FePTe3, sheet, +4% uniaxial strain in its plane, at right angles to a shortest lattice vector / WC / electronic density of states near the Fermi level (within about 0.2 eV): 0.774 states/eV per atom / strain energy E_s: 8.625 meV atom⁻¹ / σ_2D (uniaxial, tensile positive): 1.812 N/m
NbTaMo2 (Fm-3m), -3% biaxial strain in the (001) plane / r²SCAN+rVV10 / electronic density of states near the Fermi level (within about 0.2 eV): 0.527 states/eV per atom
orthorhombic TaAg (Cmmm), at the lattice parameters of WAg / r²SCAN / electronic density of states near the Fermi level (within about 0.2 eV): 0.622 states/eV per atom / average electron speed at the Fermi level: 6.335 10⁵ m/s
orthorhombic ZrTi2VSi4 (Pmm2), at 4 GPa / r²SCAN / electronic density of states near the Fermi level (within about 0.2 eV): 0.485 states/eV per atom
Cu3Au-type ZrIr3, +1% (001) biaxial strain / LDA / electronic density of states near the Fermi level (within about 0.2 eV): 0.726 states/eV per atom / average electron speed at the Fermi level: 4.981 10⁵ m/s
tetragonal Mn3Co3Sn2 (P4mm) / r²SCAN (remark: not the ground state) / electronic density of states near the Fermi level (within about 0.2 eV): 0.731 states/eV per atom / spin polarisation of the electronic states near the Fermi level: -46.26 % / largest local spin magnetic moment μ_spin: 3.194 μB
rhombohedral V2RuCoSi2 (R-3m) / GGA-PBE / electronic density of states near the Fermi level (within about 0.2 eV): 0.960 states/eV per atom
monoclinic GeSiCSn (Cm) / LAK / electronic density of states near the Fermi level (within about 0.2 eV): 0.034 states/eV per atom
layered perovskite Sr2MoO4 (I4/mmm), +0.8% biaxial strain in the (100) plane / GGA-PBE / electronic density of states near the Fermi level (within about 0.2 eV): 0.351 states/eV per atom
NiAs-type nickel monotelluride (P6_3/mmc), ε_[0001] = -3%, uniaxial / r²SCAN / electronic density of states near the Fermi level (within about 0.2 eV): 0.585 states/eV per atom
orthorhombic In7Ga (Cmmm) / GGA-PBE / electronic density of states near the Fermi level (within about 0.2 eV): 0.457 states/eV per atom
CdZrNSb (P3m1) / WC (remark: doubtful) / electronic density of states near the Fermi level (within about 0.2 eV): 0.083 states/eV per atom